First-principles data

DD-PBE0 on HSE06 geometries run on 4H-silicon carbide, point defect Cᵢ, 4H polytype, charge -1, spin 1/2, about Cs symmetry, nucleus: C with 4 Si at 1.85 to 1.89 Å, 2.8 Å from the atom with the most spin, mean of 2 alike finished: A_iso(¹³C) = 15.2 MHz, anisotropic ¹³C HFC A_aniso (A∥ = A_iso + 2A_aniso) = 1.96 MHz, net spin within the atom's Voronoi cell = 0.019 electrons